Simulation summary

- reaction of H₃PO₄ with SiF₂-O in the SiF₂O(SiH₂O)₃ ring (cluster model of SiO₂) in aqueous solution, breaking the Si-O bond, 3 further explicit waters, etchant at 1 mol/L, associative path: PBE0-D3(BJ)/SMD//B3LYP-D4 (remark: this method missed its lab check; a structure keeps a stray imaginary mode) Gibbs energy of the second transition state relative to the separated reactants (H transfer, 25 °C) 53.5 kJ/mol